DFT results

compound	space group	case	method	remark	formation energy E$_f$ [eV]
rhombohedral lanthanum oxyfluoride	-	neutral missing lanthanum atom, 24-atom cell, from the pure elements	WC	doubtful: it includes the strain energy of another functional's geometry	14.5
CuAu-ordered GaSb$_{0.5}$As$_{0.5}$	P$\bar{4}$m2	neutral missing antimony atom, 32-atom cell, from the pure elements	DFT-PBE	-	2.3
ε-Ag$_3$Sn	Pmmn	neutral tin-on-silver antisite defect (site 1 of 2), 32-atom cell, Ag-rich	DFT-PBEsol	doubtful: it includes the strain energy of another functional's geometry	0.4
orthorhombic ordered Mg$_{0.5}$Zn$_{0.5}$O	Amm2	neutral missing oxygen atom (site 6 of 6), 24-atom cell, from the pure elements	DFT-PBE	-	5.7
orthorhombic ordered Hf$_{0.5}$Ti$_{0.5}$Si$_2$	Amm2	neutral missing titanium atom, under -2.4% of biaxial strain in the (010) plane (on the ordered crystal's own axes), 30-atom cell, from the pure elements	DFT (LDA)	doubtful: it includes the strain energy of another functional's geometry	3.0
monoclinic ordered Si$_{0.75}$Ge$_{0.25}$O$_2$	C2	neutral missing oxygen atom (site 3 of 4), 48-atom cell, from the pure elements	DFT-r2SCAN	doubtful: it includes the strain energy of another functional's geometry	5.6
monoclinic Co$_2$PtNi$_3$Si$_6$	Pm	neutral missing nickel atom (site 2 of 3), 24-atom cell, from the pure elements	DFT-PBE	-	1.8
monoclinic TiHf$_2$NbO$_8$	C2/m	neutral missing oxygen atom (next to 1 Hf, 1 Nb and 1 Ti), 36-atom cell, from the pure elements	DFT-r2SCAN	doubtful: it includes the strain energy of another functional's geometry	6.0
trigonal InGaAlAs$_3$	P3m1	neutral indium-on-aluminum antisite defect, 24-atom cell, from the pure elements	AM05	doubtful: it includes the strain energy of another functional's geometry	0.5
trigonal ordered MoS$_{0.5}$Se$_{1.5}$	P3m1	neutral missing molybdenum atom (next to 3 S and 3 Se), 24-atom cell, from the pure elements	r2SCAN+D3(BJ)	-	6.1
rhombohedral NiO (nickel oxide)	R$\bar{3}$m	neutral missing oxygen atom, 28-atom cell, O-rich	vdW-DF-cx	doubtful: it includes the strain energy of another functional's geometry	2.6
trigonal Ti$_3$O	P$\bar{3}$1c	neutral missing oxygen atom (site 2 of 2), 48-atom cell, Ti-rich	PET-OMAD-S+D3(BJ) (machine-learned potential)	-	0.1